First-principles data

rhombohedral lanthanum aluminate, Mn replacing Al (MnAl), net spin 3 μB at charge +1 and 4 μB at charge 0
functional: DD-r²SCAN
ΔQ (+1/0): 2.35 amu^½ Å
largest single-atom relaxation between charge states +1 and 0: 0.18 Å

2H-MoS2 (space group P63/mmc), C on S's site next to P on S's site, 2H polytype, at the measured lattice, charge -1, atom: P with 1 C at 2.10 Å and 3 Mo at 2.43 Å, part of the defect
functional: HSE06 ΔSCF on r²SCAN geometries
remark: such values missed their lab check, which had only other elements
P 2p BE shift referenced to the phosphorus-on-sulfur defect with charge -1: 0.74 eV

adsorbed F atom on the Mo(111) surface, the most weakly bound atom of an adsorbed layer of 9.7 F atoms/nm² (5 per cell), with the others left on the surface, most stable site
functional: rev-vdW-DF2
height of F relative to the top atomic plane of the clean surface: 1.29 Å
r(F–nearest Mo): 2.10 Å
r(F···F) to the closest other F in the layer: 3.01 Å
Bader effective charge of F: -0.66 e

bare Ru(0001), band of the up-and-down vibration of H bonded to three Ru (one mode per cell) at the reacting site after the step NH2* → NH* + H* (earlier: NH2 is adsorbed alone), 1.0 nm² cell
functional: DFT-PBEsol
remark: not checked against measurements; the product may have lower forms
IR intensity per cell with the field normal to the surface: 0.1 km/mol

elementary step SiH3N(CH3)2(ads) → SiH2N(CH3)2(ads) + H(ads) on PF3-precovered (2.9 nm⁻²) δ-Ni2Si(100) with Ni termination, indexed in the b < a < c setting, 1.05 nm² cell
functional: harmonic transition-state theory on RPBE//rev-vdW-DF2
remark: the layer rearranges into a higher form than its reference, and a lower one may exist; an adsorbed state may be short-lived; it may split as it lands; may be too fast, as any rise to the separated fragments isn't counted
log10 kf(200 °C) in s⁻¹: 13.0
log10 kf(300 °C) in s⁻¹: 13.1
log10 kf(400 °C) in s⁻¹: 13.1

cubic perovskite strontium titanate, Pd replacing Sr (PdSr)
functional: r²SCAN with HSE06 band edges
upper limit of the stable charge-state range: 2 e
lowest thermodynamically stable charge state: -2 e

gaseous Si(NEt2)(OMe)3, name: (diethylamino)trimethoxysilane
functional: G0W0@ωB97X-D3(BJ)//ωB97X-D3(BJ)
remark: not checked against measurements
ionisation energy of occupied level 23, counted from the highest, degenerate levels grouped: 20.8 eV
ionisation energy of occupied level 24, counted from the highest, degenerate levels grouped: 22.4 eV
ionisation energy of occupied level 25, counted from the highest, degenerate levels grouped: 23.1 eV
ionisation energy of occupied level 26, counted from the highest, degenerate levels grouped: 24.3 eV
ionisation energy of occupied level 27, counted from the highest, degenerate levels grouped: 27.7 eV
ionisation energy of occupied level 28, counted from the highest, degenerate levels grouped: 30.8 eV

H* on Sc-terminated ScSi(010), axes c < a < b, the most weakly bound atom of an adsorbed layer of 10.3 H atoms/nm² (6 per cell), with the others left on the surface, most stable site
functional: rev-vdW-DF2
lowest of the three vibrational frequencies of H (host atoms fixed): 762 cm-1
second lowest of the three H normal-mode frequencies in a rigid host: 1004 cm-1
H vib. freq. (fixed host, max. of 3 modes): 1076 cm-1